Crystal, Space group, Case, Theory, Remark, M_tot per cell [Bohr magnetons], Largest atomic spin magnetic moment [Bohr magnetons]
CdHgZn2S4, R3m, "substitutional antimony impurity at the sulfur site (Sb_S) (next to 3 Hg and 1 Zn), 1 out of 16", GGA-PBEsol, "doubtful: the moment doesn't fit the electron count, so bands are partly filled on this k-mesh", 0.558, 0.107